Calculated properties

When a single Cr adatom at an A step (with a square microfacet) of Pt(111) is calculated with RPBE, the adsorption energy difference between the foot of the step and the terrace (step minus terrace, negative if the step is favored) is -0.874 eV.
When the isolated Sn adatom on Rh(111) at an A step (square microfacet) is calculated with r2SCAN+rVV10 (remark: the slab's magnetism may be an artefact), the adsorption energy difference between the foot of the step and the terrace (step minus terrace, negative if the step is favored) is -1.056 eV.
We ran r2SCAN+rVV10 on the isolated Mn adatom on Ag(111) at an A step (square microfacet) (remark: the adatom is metastable, as it's lower once it enters or rearranges the surface) and found that its adsorption energy difference between the foot of the step and the terrace (step minus terrace, negative if the step is favored) is -0.634 eV.
We ran PBEsol on a single Mg adatom at a close-packed step of Cu(100) and found that its adsorption energy difference between the foot of the step and the terrace (step minus terrace, negative if the step is favored) is -0.469 eV.
When a single Ni adatom at a close-packed step of Au(100) is calculated with r2SCAN+rVV10, the adsorption energy difference between the foot of the step and the terrace (step minus terrace, negative if the step is favored) is -0.193 eV.
When a single Ta adatom at an A step (with a square microfacet) of Re(0001) is calculated with PBEsol, the adsorption energy difference between the foot of the step and the terrace (step minus terrace, negative if the step is favored) is -1.301 eV.